Computed values

DFT (LDA) predicts that CoMg2O3 (P-3m1) has a near-Fermi-level density of states (DOS, window half-width ≈ 0.4 eV) of 0.404 states/eV per atom, a spin polarization near the Fermi level of -99.32 % and a maximum spin magnetic moment on a single atom of 2.543 Bohr magnetons.
DFT (LDA) gives MgMoN2 (P6_3/mmc) (+1.6% uniaxial strain along [11-20]) a calculated VBM–CBM gap of 0.65 eV.